crystal	symmetry	theory	result
ordered InP0.5As0.5	No. 115	GFN1-xTB (tight binding)	C44 23.71 GPa; ν (Hill average) 0.358; HV (empirical estimate) 2.853 GPa; polycrystalline P-wave velocity 4.089 km s⁻¹; speed of sound (shear waves, polycrystal) 1.922 km s⁻¹; ΘD (elastic) 214.1 K
ordered CdSe0.5Te0.5	No. 160	PET-OMat-S (machine-learned potential)	formation enthalpy -0.53 eV atom⁻¹